DFT results

HSE06 gives LiZnVO4 (Pna21, no. 33) a calculated energy band gap of 4.9 eV.
vdW-DF-cx predicts that Cs2SnO2 (P21/m, no. 11) has a calculated energy band gap of 1.7 eV.
HSE06 gives TlCu2ICl2 (P21/m, no. 11) a calculated energy band gap of 3.3 eV.
HSE06 gives SrCaSi (Pnma, no. 62) a calculated energy band gap of 0.8 eV.
HSE06 predicts that CsSmS2 (R-3m, no. 166) (remark: 4f levels left out) has a calculated energy band gap of 2.9 eV.
r2SCAN predicts that CaLa3AlSi5 (Amm2, no. 38) has a calculated energy band gap of 0.0 eV.
r2SCAN+rVV10 gives CsNbO3 (I4/mmm, no. 139) a calculated energy band gap of 2.9 eV.
r2SCAN+rVV10 gives antiperovskite Ni3InN a calculated energy band gap of 0.0 eV.
HSE06 predicts that PbBiO2I (I4mm, no. 107) has a calculated energy band gap of 2.5 eV. When PbBiO2I (I4/mmm) is measured, the band gap is 1.9 eV.
HSE06 predicts that monoclinic ScOF (P21/c) has a calculated energy band gap of 6.4 eV.
r2SCAN gives ordered Cs0.5Li0.5TlO2 (P2/m, no. 10) a calculated energy band gap of 1.2 eV.
an optimally tuned hybrid with spin-orbit coupling gives ordered Mg0.75Zn0.25O (Pm-3m, no. 221) a calculated energy band gap of 5.7 eV.